Relaxed structures from a DFT study of P on Si's site next to interstitial H in SiO2 (P3221)

They can include metastable forms and reference structures, such as a clean host or a free molecule. Learned potentials proposed many of the starting structures, and made any amorphous part.

A periodic cell (HO96PSi47, charge -2), relaxed in HSE06:
145
Lattice="-12.2981 4.2602 0 -2.4596 -12.7805 0 7.3788 4.2602 10.8321" pbc="T T T"
Si -6.165 -10.521 0.042
Si -1.149 -1.976 0.031
O -10.563 -6.401 0.192
Si -8.826 -6.329 0.17
P -13.238 -6.363 0.377
O -7.103 -6.147 0.461
O -2.203 -6.085 0.528
O -4.625 -1.754 0.646
O -9.567 -1.702 0.688
O -12.004 2.545 0.678
O -7.09 2.452 0.668
O -4.794 -10.158 0.779
O -2.43 -11.103 0.863
O -12.038 -2.508 1.053
O -4.687 1.61 1.144
O -9.553 1.677 1.07
O -4.654 -6.689 1.176
O -2.165 -2.485 1.177
O -7.097 -2.434 1.158
O -12.449 -7.158 1.468
Si -6.193 -6.503 1.706
Si -1.186 -6.512 1.705
Si -3.689 -10.779 1.769
Si -10.74 -6.793 1.801
O -9.022 -6.817 1.776
Si -8.559 -2.26 1.816
Si -3.632 -2.272 1.805
Si -6.095 1.963 1.833
Si -10.94 2.053 1.788
O -1.71 -7.838 2.436
O -4.169 -3.654 2.416
O -9.072 -3.646 2.419
O -1.762 0.629 2.435
O -6.509 -7.882 2.494
O -6.658 0.61 2.495
O -11.489 0.699 2.464
O -10.993 -5.445 2.785
O -1.091 -5.336 2.806
O -6.129 -5.335 2.857
O -10.73 3.19 2.887
O -8.421 4.687 2.885
O -3.432 -9.728 2.963
O -8.486 -1.174 3.012
O -3.557 -1.188 2.994
O -5.912 3.073 2.972
Si -10.042 -4.385 3.486
Si -5.133 -4.29 3.547
Si -0.138 -4.273 3.546
Si -7.464 -8.534 3.602
Si -2.571 -8.536 3.601
Si -2.609 -0.048 3.621
Si -9.773 4.269 3.632
Si -7.568 -0.025 3.656
O -10.972 -3.25 4.195
O 1.548 1.184 4.181
O -3.558 -7.476 4.306
O -1.08 -3.192 4.269
O -5.987 -3.128 4.273
O -3.553 1.026 4.345
O -8.51 1.098 4.317
O -8.352 -7.51 4.451
O 0.794 -4.985 4.647
O -1.588 -9.12 4.735
O -9.098 -4.986 4.662
O -4.178 -4.964 4.661
O -1.602 -0.678 4.714
O -4.02 3.57 4.704
O -6.603 -0.636 4.794
O -9.263 3.538 4.998
Si 1.293 -6.363 5.315
Si 1.395 2.266 5.349
Si -8.513 -6.264 5.43
Si -3.642 -6.289 5.391
Si -1.132 -2.053 5.41
Si -6.061 -2.011 5.433
Si -3.594 2.217 5.431
Si -8.609 2.184 5.51
O -9.54 -1.879 5.945
O -2.18 -6.02 6.015
O -7.088 -5.878 6.095
O 0.319 -1.85 6.064
O -4.616 -1.748 6.082
O -2.14 2.436 6.079
O -7.132 2.488 6.078
O 2.808 2.544 6.07
O 0.289 -6.749 6.516
O -2.17 -2.519 6.545
O 0.352 1.749 6.473
O -4.642 -6.685 6.591
O -7.077 -2.487 6.594
O -4.644 1.8 6.583
O -7.039 6.086 6.64
O 2.744 -2.667 6.682
Si -1.157 -6.495 7.175
Si -8.559 -2.242 7.172
Si -3.589 -2.212 7.247
Si -6.095 2.044 7.225
Si -1.074 1.956 7.19
Si 3.791 2.056 7.243
Si -6.083 -6.388 7.251
Si 1.29 -2.288 7.282
O -1.64 -7.893 7.815
O -9.03 -3.602 7.893
O -4.132 -3.568 7.91
O -1.537 0.589 7.868
O -6.636 0.694 7.904
O 3.273 0.69 7.906
O -4.148 5.004 7.881
O 0.701 -3.584 8.007
O 3.709 -5.292 8.231
O -1.112 -5.393 8.336
O -3.449 -1.053 8.332
O 1.403 -1.065 8.316
O -0.991 3.095 8.333
O -6.002 3.203 8.342
O -5.995 -5.277 8.413
O 3.832 3.187 8.393
Si 2.33 -8.48 9.045
Si 4.596 -4.161 8.972
Si 2.296 0.057 9.022
Si -5.055 4.311 9.016
Si -0.095 4.257 8.98
Si -5.018 -4.178 9.111
Si -0.288 -4.23 9.114
Si -2.455 -0.018 9.073
O 3.625 -3.004 9.562
O -3.413 1.17 9.632
O 1.35 1.198 9.648
O -1.051 5.375 9.618
O 1.416 -7.334 9.689
O -5.991 5.412 9.72
O -1.283 -3.202 9.773
O -5.89 -3.065 9.861
H -6.953 -0.465 10.079
O -4.106 3.643 10.132
O -4.074 -4.934 10.16
O -1.478 -0.576 10.195
O 3.207 -0.533 10.214
O 5.698 3.646 10.2
O 0.829 3.68 10.169
O 0.627 -4.919 10.251
Si 3.664 -1.962 10.802
Si -3.59 2.262 10.788
Si 1.296 2.289 10.829
Si -1.134 6.472 10.798

A periodic cell (HO96PSi47, charge +2), relaxed in HSE06:
145
Lattice="-12.2981 4.2602 0 -2.4596 -12.7805 0 7.3788 4.2602 10.8321" pbc="T T T"
Si -13.477 -6.269 0.005
Si -8.548 -6.239 0.002
Si -3.595 -6.21 0.047
Si -6.051 -1.941 0.001
Si -6.143 -10.561 0.052
O -7.08 -6.029 0.619
O -9.579 -1.747 0.619
O -12.02 2.477 0.58
O -7.083 2.541 0.641
O -4.676 -10.323 0.663
O -12.029 -6.032 0.666
O -4.604 -1.722 0.668
O -2.159 -5.964 0.754
O -2.194 -11.044 1.142
O -9.537 1.727 1.051
O -9.541 -6.692 1.191
O -4.62 -6.728 1.174
O -11.994 -2.544 1.16
O -2.152 -2.526 1.201
O -7.09 -2.408 1.15
O -4.681 1.7 1.213
Si -10.969 2.033 1.698
Si -3.643 -10.813 1.801
Si -1.136 -6.579 1.827
Si -11.007 -6.502 1.813
Si -6.089 -6.512 1.795
Si -3.621 -2.264 1.824
Si -8.559 -2.238 1.759
Si -6.128 2.038 1.836
O -6.589 -7.893 2.447
O -9.065 -3.622 2.428
O -4.161 -3.646 2.445
O -11.474 0.639 2.396
O -1.677 0.578 2.441
O -11.47 -7.884 2.484
O -1.679 -7.936 2.469
O -6.775 0.731 2.532
O -6.064 -5.381 2.946
O 1.405 -1.143 2.879
O -3.563 -9.696 2.962
O -10.96 -5.355 2.975
O -8.548 -1.169 2.977
O -3.545 -1.174 3.007
O -6.027 3.166 2.973
O -0.914 -5.524 3.078
Si -0.123 -4.229 3.5
Si -2.631 -8.567 3.616
Si -7.514 -8.507 3.614
Si -9.927 -4.307 3.579
Si -5.109 -4.265 3.594
Si -7.622 -0.033 3.646
Si -2.588 -0.033 3.618
Si -9.969 4.231 3.59
O -8.438 -7.36 4.27
O -3.555 -7.416 4.258
O -10.858 -3.081 4.315
O -6.031 -3.122 4.258
O -3.494 1.104 4.295
O 1.391 1.081 4.266
O -0.929 -3.237 4.406
O -8.748 0.895 4.417
O 1.206 -4.863 4.636
H -10.226 -0.068 4.555
O -4.176 -4.907 4.741
O -1.608 -0.695 4.722
O -9.06 3.516 4.716
O -1.675 -9.182 4.759
O -9.052 -4.868 4.787
O -6.652 -0.64 4.773
O -4.124 3.621 4.755
Si -8.521 -6.263 5.44
Si -3.672 -6.283 5.392
P 1.416 -6.304 5.407
Si -6.084 -2.006 5.411
Si 1.307 2.219 5.406
Si -3.59 2.256 5.419
Si -1.122 -2.012 5.478
Si -8.593 2.18 5.458
O -2.203 -5.998 6.02
O -7.082 2.338 5.962
O 2.766 2.489 6.037
O -7.082 -5.989 6.089
O -9.568 -1.807 6.095
O -4.644 -1.747 6.064
O -2.143 2.526 6.069
O 0.308 -1.753 6.157
O 0.275 -6.522 6.35
O -4.636 -6.77 6.581
O -7.11 -2.507 6.57
O -2.182 -2.521 6.564
O 0.311 1.724 6.567
O -4.604 1.761 6.573
O -7.083 6.032 6.585
O 2.75 -2.472 6.687
Si -6.084 -6.517 7.244
Si -1.215 -6.446 7.179
Si -3.632 -2.254 7.217
Si -6.072 1.974 7.181
Si -1.132 2.019 7.216
Si 3.752 1.995 7.216
Si -8.483 -2.278 7.33
Si 1.3 -2.22 7.341
O -1.543 -7.878 7.801
O -4.16 -3.635 7.844
O 3.197 -7.876 7.919
O -6.57 0.611 7.881
O 3.235 0.62 7.869
O -1.67 0.655 7.875
O -4.159 4.889 7.882
O 0.811 -3.627 7.95
O -1.052 -5.363 8.326
O -6.068 3.146 8.289
O -0.997 3.167 8.343
O -6.005 -5.402 8.403
O 3.818 -5.34 8.378
O -3.53 -1.137 8.367
O 3.794 3.139 8.356
O 1.369 -1.113 8.493
Si -5.079 -4.243 9.02
Si -2.607 0.01 9.014
Si -5.132 4.251 8.996
Si -0.057 4.301 8.974
Si 2.247 -8.533 9.068
Si -0.163 -4.244 9.081
Si -7.51 0.043 9.056
Si 2.334 0.037 9.076
O -6.022 -3.099 9.65
O -3.57 1.131 9.649
O -0.974 5.486 9.565
O 1.306 -7.388 9.687
O -1.132 -3.121 9.689
O 3.889 -3.059 9.707
O 1.401 1.189 9.693
O -6.077 5.38 9.656
O -4.132 -4.839 10.182
O -6.612 -0.619 10.21
O -1.678 -0.601 10.181
O 3.29 -0.564 10.228
O -4.233 3.604 10.175
O 5.636 3.615 10.213
O 0.848 3.704 10.164
O 0.704 -4.917 10.253
Si -3.653 2.244 10.801
Si 6.177 2.228 10.822
Si -1.124 6.55 10.769

A periodic cell (HO96PSi47, charge +2), relaxed in HSE06:
145
Lattice="-12.2981 4.2602 0 -2.4596 -12.7805 0 7.3788 4.2602 10.8321" pbc="T T T"
P -13.55 -6.194 0.009
Si -1.18 -2.017 0.008
Si -8.49 2.233 0.02
O -4.604 -10.274 0.596
O -2.195 -6.031 0.624
O -4.645 -1.814 0.627
O -12.004 2.481 0.621
O -7.181 -6.05 0.723
O -7.041 2.472 0.661
O -12.2 -5.655 0.787
O -9.688 -1.85 0.75
O -9.726 -6.744 0.947
H -12.179 -4.636 0.874
O -12.134 -2.886 0.996
O -2.165 -10.95 1.101
O -4.672 -6.733 1.136
O -7.143 -2.495 1.09
O -2.172 -2.5 1.179
O -9.528 1.799 1.166
O -4.578 1.779 1.182
Si -3.703 -10.767 1.816
Si -1.201 -6.597 1.752
Si -6.108 -6.523 1.832
Si -8.551 -2.275 1.818
Si -3.641 -2.274 1.798
Si -10.998 1.999 1.786
Si -6.039 1.989 1.83
Si -10.959 -6.509 1.887
O -11.69 -7.83 2.332
O -1.792 -7.936 2.419
O -11.473 0.615 2.437
O -1.649 0.592 2.4
O -6.568 -7.923 2.473
O -8.983 -3.669 2.507
O -4.14 -3.65 2.467
O -6.546 0.608 2.476
O -0.93 -5.492 2.868
O -8.456 -1.133 2.944
O -3.58 -1.12 2.926
O 1.326 -1.127 2.939
O -3.569 -9.692 2.982
O -10.854 -5.393 2.992
O -6.024 -5.403 2.982
O -6.001 3.129 2.973
Si -7.513 -8.53 3.631
Si -2.668 -8.524 3.647
Si -5.082 -4.265 3.621
Si -0.104 -4.299 3.575
Si -7.521 -0.003 3.607
Si -2.602 -0.028 3.575
Si -10.042 4.258 3.592
Si -9.908 -4.247 3.681
O -1.101 -3.207 4.208
O -8.467 1.146 4.22
O -3.479 1.152 4.224
O -8.436 -7.361 4.254
O -3.608 -7.411 4.315
O -10.903 -3.135 4.258
O -6.021 -3.122 4.256
O 1.363 1.152 4.252
O -1.664 -9.131 4.742
O -1.659 -0.685 4.697
O -9.008 3.657 4.663
O -9.023 -4.894 4.847
O -4.16 -4.892 4.786
O 0.811 -4.896 4.757
O -6.633 -0.63 4.799
O -4.141 3.627 4.8
Si 1.31 -6.271 5.417
Si -1.154 -2.066 5.351
Si -6.083 -2.007 5.414
Si -3.59 2.244 5.406
Si -8.52 2.278 5.362
Si 1.324 2.283 5.411
Si -8.513 -6.295 5.467
Si -3.637 -6.256 5.454
O -2.152 -6.027 6.026
O -4.622 -1.754 6.042
O 0.3 -1.819 5.993
O -7.063 2.49 6.015
O -2.142 2.522 6.049
O 2.794 2.518 6.016
O -9.524 -1.789 6.05
O -7.081 -6.072 6.159
O -2.162 -2.531 6.525
O 2.775 -2.441 6.538
O -4.604 1.71 6.547
O 0.304 -6.768 6.569
O -7.055 -2.518 6.605
O 0.333 1.807 6.58
O -7.084 5.966 6.586
O -4.6 -6.687 6.679
Si -1.157 -6.52 7.198
Si -8.532 -2.303 7.201
Si 1.303 -2.267 7.171
Si -3.596 -2.242 7.177
Si -6.052 2.014 7.174
Si -1.131 2.028 7.203
Si 3.756 1.989 7.204
Si -6.06 -6.494 7.328
O -1.694 -7.892 7.841
O 0.831 -3.662 7.825
O -1.633 0.615 7.79
O 3.189 0.614 7.811
O -9.042 -3.662 7.881
O -4.146 -3.585 7.889
O -6.588 0.648 7.881
O -4.041 4.921 8.052
O -1.084 -5.391 8.349
O 1.331 -1.153 8.339
O -5.972 3.147 8.312
O 3.84 -5.434 8.372
O -3.508 -1.141 8.353
O -1.089 3.115 8.391
O 3.832 3.099 8.371
O -6.024 -5.303 8.455
Si -7.599 0.031 8.942
Si -2.554 0.009 8.947
Si 2.299 -8.546 9.026
Si -0.124 -4.266 8.977
Si 2.268 -0.007 8.975
Si -0.141 4.26 9.014
Si -4.966 -4.273 9.057
Si -5.088 4.247 9.08
O -1.05 -3.104 9.608
O -3.518 1.129 9.588
O 1.339 1.122 9.64
O 1.37 -7.396 9.665
O 3.81 -3.163 9.704
O -6.053 5.374 9.69
O -1.077 5.39 9.684
O -5.787 -3.032 9.899
O -1.645 -0.591 10.137
O 3.223 -0.637 10.12
O -4.047 -4.878 10.203
O 0.785 -4.887 10.158
O -6.621 -0.675 10.155
O 0.809 3.642 10.158
O 5.699 3.631 10.191
O -4.295 3.535 10.303
Si 1.291 -6.266 10.805
Si -1.166 -1.992 10.754
Si 3.717 -1.986 10.819
Si -3.684 2.148 10.817
Si 1.284 2.244 10.796

A periodic cell (HO96PSi47), relaxed in HSE06:
145
Lattice="-12.2981 4.2602 0 -2.4596 -12.7805 0 7.3788 4.2602 10.8321" pbc="T T T"
Si -6.103 -10.498 0.038
Si -10.982 -2.015 0.001
Si -6.068 -2.02 0.012
Si -8.498 2.217 0.008
O -2.145 -6.06 0.6
O -7.025 -6.03 0.617
O -11.675 -5.698 0.649
O -12.021 2.52 0.618
O -4.678 -10.201 0.726
O -9.534 -1.776 0.656
O -4.618 -1.78 0.661
O -7.07 2.446 0.699
H -12.567 -5.373 0.771
O -2.236 -11.007 0.993
O -9.562 1.769 1.13
O -9.446 -6.803 1.181
O -4.59 -6.764 1.19
O -11.995 -2.505 1.157
O -7.078 -2.515 1.168
O -2.163 -2.5 1.175
O -4.62 1.775 1.21
Si -3.632 -10.77 1.813
Si -10.897 -6.483 1.812
Si -6.057 -6.515 1.811
Si -1.153 -6.51 1.787
Si -8.531 -2.271 1.816
Si -3.615 -2.259 1.825
Si -11.01 2.025 1.775
Si -6.065 2.004 1.871
O -11.563 -7.862 2.325
O 0.765 -3.612 2.423
O -1.671 0.62 2.443
O -6.589 -7.883 2.468
O -1.656 -7.887 2.454
O -9.051 -3.642 2.48
O -4.132 -3.626 2.492
O -6.548 0.621 2.53
O -1.121 -5.362 2.914
O 1.369 -1.113 2.929
O -3.449 -9.699 2.99
O -6.004 -5.387 2.963
O -8.454 -1.132 2.954
O -3.546 -1.126 2.97
O -6.007 3.154 3.003
O -10.778 -5.54 3.118
Si -9.973 4.295 3.531
Si -7.52 -8.488 3.639
Si -2.565 -8.517 3.628
Si -5.072 -4.262 3.637
Si -0.171 -4.242 3.571
Si -7.532 -0.009 3.64
Si -2.609 0.011 3.61
Si -9.949 -4.281 3.659
O -11.001 -3.188 4.208
O -1.089 -3.105 4.238
O -3.533 1.165 4.24
O 1.399 1.168 4.204
O -3.535 -7.406 4.27
O -8.425 -7.333 4.301
O -6.011 -3.14 4.308
O -8.474 1.141 4.254
O 0.753 -4.912 4.707
O -9.018 3.667 4.675
O -1.625 -9.12 4.788
O -4.138 -4.907 4.781
O -8.988 -4.806 4.848
O -6.64 -0.646 4.819
O -1.68 -0.609 4.771
O -4.118 3.657 4.786
Si 1.268 -6.298 5.336
Si -3.609 -6.281 5.427
Si -1.168 -1.997 5.406
Si -8.535 2.299 5.373
Si -3.612 2.266 5.417
Si 1.326 2.252 5.396
Si -8.504 -6.215 5.465
Si -6.098 -2.016 5.462
O -9.528 -1.84 5.868
O -7.085 2.53 6.037
O -7.051 -5.99 6.118
O -2.148 -6.039 6.053
O 0.279 -1.757 6.061
O -4.645 -1.747 6.092
O -2.165 2.486 6.079
O 2.772 2.468 6.058
O -2.181 -2.51 6.547
O 2.752 -2.429 6.539
O 0.302 1.735 6.528
O -4.6 -6.763 6.605
O 0.318 -6.746 6.559
O -7.102 -2.498 6.637
O -4.637 1.753 6.551
O -7.06 6.067 6.616
Si -8.618 -2.242 7.13
Si -1.135 -6.514 7.214
Si -3.614 -2.244 7.228
Si 1.303 -2.237 7.208
Si -6.085 2.019 7.195
Si -1.134 1.981 7.213
Si 3.768 2.015 7.238
Si -6.046 -6.508 7.264
O 3.133 -7.849 7.819
O -1.635 -7.888 7.883
O -4.141 -3.62 7.87
O 0.818 -3.626 7.861
O -1.639 0.612 7.883
O 3.273 0.629 7.89
O -6.618 0.651 7.855
O -4.116 4.894 7.898
O 3.623 -5.233 8.129
O -5.961 -5.397 8.435
O -1.064 -5.379 8.355
O -3.504 -1.133 8.378
O 1.379 -1.122 8.368
O -5.991 3.127 8.359
O -1.03 3.107 8.36
O 3.78 3.153 8.38
Si -7.648 -0.003 8.899
Si 2.275 -8.499 9.021
Si -0.133 -4.244 9.009
Si -2.578 -0.007 9.046
Si 2.322 -0.002 9.03
Si -5.059 4.248 9.034
Si -0.108 4.241 9.026
Si -4.983 -4.283 9.065
O -1.064 -3.096 9.64
O 1.376 -7.373 9.733
O 3.806 -3.142 9.673
O -3.518 1.142 9.665
O 1.384 1.128 9.682
O -1.061 5.348 9.694
O -6.019 5.358 9.69
O -5.803 -3.166 9.885
O -6.806 -0.92 9.959
O -3.988 -4.922 10.142
O 5.671 3.591 10.138
O 0.763 -4.874 10.193
P -7.203 -2.491 10.189
O -1.637 -0.617 10.205
O 3.242 -0.641 10.191
O -4.129 3.624 10.191
O 0.815 3.622 10.192
Si -1.115 -2.005 10.828
Si 3.761 -2.02 10.83
Si 6.2 2.238 10.822

A periodic cell (HO96PSi47, charge +1, net moment 1 μB), relaxed in HSE06:
145
Lattice="-12.2981 4.2602 0 -2.4596 -12.7805 0 7.3788 4.2602 10.8321" pbc="T T T"
Si -6.067 -10.525 0.015
Si -3.605 -6.255 0.032
Si -10.991 -1.999 0.002
Si -1.148 -2.029 0.032
O -4.607 -10.285 0.642
O -12.014 -6.001 0.642
O -7.075 -6.033 0.629
O -9.533 -1.734 0.632
O -4.595 -1.749 0.644
O -7.062 2.51 0.627
O -2.15 -6.031 0.689
O -11.986 2.446 0.671
O -9.511 1.721 1.137
O -2.158 -11.041 1.155
O -4.616 -6.763 1.179
O -9.544 -6.717 1.16
O -11.974 -2.504 1.182
O -2.148 -2.527 1.195
O -7.067 -2.448 1.155
O -4.609 1.773 1.178
Si -3.609 -10.793 1.804
Si -11.002 -6.487 1.795
Si -6.081 -6.525 1.801
Si -1.134 -6.547 1.822
Si -3.613 -2.266 1.814
Si -8.521 -2.207 1.788
Si -10.948 1.982 1.808
Si -6.072 2.014 1.799
O -6.6 -7.904 2.444
O -9.052 -3.583 2.449
O -4.152 -3.644 2.446
O -6.6 0.633 2.433
O -1.683 0.612 2.441
O -11.498 -7.859 2.464
O -1.64 -7.921 2.48
O -11.444 0.603 2.5
O -3.524 -9.68 2.968
O -6.035 -5.396 2.954
O -1.024 -5.442 3.008
O -10.933 -5.342 2.952
O -3.544 -1.155 2.979
O 1.43 -1.151 2.953
O -8.474 -1.112 2.971
O -6.02 3.127 2.963
Si -7.528 -8.528 3.605
Si -2.596 -8.545 3.623
Si -9.935 -4.269 3.584
Si -5.093 -4.263 3.597
Si -0.11 -4.281 3.61
Si -7.522 0.026 3.603
Si -2.598 -0.016 3.609
Si -9.966 4.269 3.609
O -6.021 -3.119 4.247
O 1.37 1.129 4.248
O -8.456 -7.383 4.254
O -3.534 -7.397 4.252
O -10.885 -3.083 4.294
O -3.522 1.113 4.283
O -8.461 1.154 4.261
O -0.996 -3.193 4.358
O -9.014 -4.881 4.739
O -1.637 -0.662 4.732
O -1.665 -9.157 4.793
O 0.886 -4.973 4.768
O -4.164 -4.896 4.754
O -6.59 -0.608 4.756
O -4.137 3.622 4.757
O -9.034 3.66 4.774
Si -8.518 -6.272 5.413
Si -3.644 -6.271 5.396
P 1.302 -6.295 5.403
Si -6.093 -1.995 5.396
Si 1.289 2.224 5.426
Si -8.521 2.279 5.418
Si -3.612 2.253 5.419
Si -1.135 -2.003 5.45
O -2.182 -5.999 6.036
O -7.074 -6.02 6.067
O -9.658 -1.814 6.093
O -4.664 -1.779 6.091
O 0.301 -1.731 6.116
O 2.733 2.444 6.102
O -7.067 2.509 6.062
O -2.163 2.523 6.065
H 1.706 -8.575 6.357
O 0.268 -6.727 6.438
O -7.165 -2.483 6.51
O -4.621 -6.771 6.574
O -2.179 -2.486 6.575
O 2.765 -2.487 6.57
O 0.276 1.72 6.567
O -4.614 1.763 6.583
O -7.078 6.037 6.566
Si -6.072 -6.525 7.228
Si -1.2 -6.492 7.194
Si -3.631 -2.26 7.232
Si 1.329 -2.236 7.249
Si -6.068 2.008 7.224
Si -1.166 2.004 7.218
Si 3.775 1.982 7.245
Si -8.547 -2.265 7.267
O -1.628 -7.893 7.83
O 3.263 -7.886 7.942
O -4.12 -3.651 7.876
O 0.816 -3.631 7.873
O -6.595 0.628 7.866
O -1.706 0.635 7.861
O 3.292 0.598 7.901
O -4.137 4.881 7.876
O -1.023 -5.393 8.334
O 3.791 -5.338 8.335
O -5.997 -5.403 8.382
O -3.559 -1.14 8.389
O 1.415 -1.144 8.426
O -6.005 3.121 8.388
O -1.048 3.131 8.366
O 3.86 3.093 8.421
Si -5.061 -4.267 9.031
Si -0.12 -4.249 9.031
Si -7.538 0.025 9.023
Si -2.619 0 9.025
Si -5.073 4.26 9.034
Si -0.11 4.266 9.004
Si 2.318 -8.545 9.088
Si 2.345 0.002 9.064
O -1.034 5.423 9.631
O 1.371 -7.396 9.692
O -6 -3.121 9.66
O -1.085 -3.137 9.675
O 3.844 -3.095 9.685
O -3.549 1.133 9.688
O 1.4 1.149 9.68
O -6.009 5.398 9.681
O -4.14 -4.886 10.199
O 0.797 -4.893 10.183
O -6.632 -0.644 10.172
O -1.663 -0.624 10.164
O 3.267 -0.603 10.239
O -4.148 3.637 10.2
O 5.715 3.626 10.241
O 0.832 3.658 10.158
Si -6.085 -2.009 10.825
Si -1.153 -1.999 10.821
Si 1.332 2.28 10.825
Si -1.135 6.514 10.816

A periodic cell (HO96PSi47), relaxed in HSE06:
145
Lattice="-12.2981 4.2602 0 -2.4596 -12.7805 0 7.3788 4.2602 10.8321" pbc="T T T"
Si -6.085 -10.527 0.016
Si -3.595 -6.2 0.038
Si -1.163 -2.047 0.042
Si -8.576 2.255 0.014
O -12.011 -6.063 0.617
O -7.095 -6.017 0.618
O -9.557 -1.725 0.629
O -4.625 -1.705 0.61
O -7.104 2.505 0.618
O -4.645 -10.265 0.683
O -2.162 -5.96 0.724
O -12.027 2.352 0.752
O -12.009 -2.525 1.105
O -7.081 -2.446 1.091
O -2.181 -11.019 1.157
O -9.548 -6.755 1.156
O -4.632 -6.709 1.164
O -2.212 -2.538 1.16
O -9.536 1.746 1.203
O -4.647 1.752 1.156
Si -3.627 -10.782 1.822
Si -11.01 -6.529 1.787
Si -6.1 -6.507 1.786
Si -1.127 -6.531 1.824
Si -3.664 -2.252 1.782
Si -8.528 -2.243 1.756
Si -6.106 2.006 1.782
Si -10.977 1.926 1.902
O -9.011 -3.671 2.331
O -6.596 -7.903 2.418
O -1.675 -7.921 2.429
O -4.239 -3.615 2.413
O -6.633 0.631 2.425
O -11.516 -7.895 2.465
O -1.678 0.612 2.456
O -11.367 0.544 2.631
O -10.949 -5.369 2.91
O -3.571 -1.144 2.947
O -6.026 3.129 2.936
O -3.539 -9.672 2.989
O -0.975 -5.473 3.023
O -6.083 -5.391 2.951
O -8.445 -1.174 2.96
O 1.376 -1.148 2.997
Si -9.957 -4.251 3.495
Si -7.522 -8.535 3.578
Si -2.601 -8.519 3.606
Si -5.152 -4.243 3.583
Si -2.589 -0.055 3.608
Si -7.541 -0.003 3.596
Si -9.983 4.256 3.627
Si 0.016 -4.438 3.762
O -10.839 -2.989 4.044
O -8.439 -7.392 4.24
O -3.531 -7.366 4.238
O -6.077 -3.11 4.253
O -8.483 1.125 4.252
O -3.498 1.068 4.314
O 1.395 1.146 4.278
O -0.916 -3.304 4.434
O -9.045 -4.881 4.664
O -4.208 -4.873 4.724
O -1.63 -0.763 4.687
O -4.123 3.592 4.711
O -1.661 -9.128 4.767
O -6.579 -0.595 4.75
O -9.04 3.633 4.776
O 0.904 -5.168 4.89
Si -8.536 -6.242 5.361
Si -3.673 -6.237 5.379
Si -6.093 -1.98 5.405
Si -8.535 2.244 5.413
Si -3.602 2.24 5.411
Si 1.307 2.274 5.426
P 1.41 -6.612 5.532
Si -1.108 -2.079 5.452
H 1.801 -7.857 6.042
O -7.103 -5.972 6.037
O -4.627 -1.793 6.04
O -7.072 2.474 6.043
O -2.256 -5.914 6.057
O 0.301 -1.716 6.14
O -9.585 -1.646 6.143
O -2.158 2.522 6.061
O 2.745 2.536 6.095
O -4.672 -6.763 6.529
O 0.169 -6.696 6.517
O -7.088 6.058 6.517
O -2.167 -2.512 6.589
O 2.767 -2.5 6.583
O -7.107 -2.428 6.576
O -4.612 1.778 6.579
O 0.294 1.782 6.577
Si -6.111 -6.498 7.195
Si -1.259 -6.439 7.196
Si -3.625 -2.264 7.214
Si -6.07 2.007 7.214
Si -1.161 2.012 7.219
Si 3.785 2.03 7.219
Si -8.533 -2.197 7.273
Si 1.33 -2.246 7.26
O -1.783 -7.827 7.817
O -1.674 0.62 7.842
O -4.179 4.906 7.837
O -8.991 -3.586 7.941
O -4.146 -3.63 7.888
O 0.8 -3.621 7.904
O -6.573 0.633 7.883
O 3.29 0.642 7.866
O -6.022 -5.39 8.362
O -1.113 -5.364 8.379
O 3.828 -5.334 8.421
O -3.564 -1.121 8.351
O 1.441 -1.135 8.421
O -6.023 3.135 8.365
O -1.104 3.12 8.389
O 3.909 3.135 8.386
Si -5.098 -4.255 9.029
Si -0.155 -4.25 9.035
Si -2.616 0.005 8.998
Si 2.357 0.033 9.033
Si -5.086 4.272 9.01
Si -0.191 4.293 9.004
Si 2.371 -8.52 9.072
Si -7.509 0.048 9.057
O -3.533 1.16 9.635
O 1.404 1.184 9.63
O 1.408 -7.399 9.706
O -6.049 -3.117 9.656
O -1.103 -3.121 9.673
O 3.886 -3.053 9.706
O -6.019 5.399 9.674
O -1.142 5.398 9.684
O 0.803 3.691 10.123
O -4.199 -4.89 10.208
O 0.764 -4.9 10.187
O -6.589 -0.606 10.207
O -1.697 -0.623 10.164
O 3.282 -0.556 10.217
O -4.143 3.648 10.16
O 5.755 3.623 10.233
Si -6.099 -2.007 10.826
Si -1.175 -1.995 10.82
Si -3.621 2.268 10.801
Si 1.311 2.312 10.777
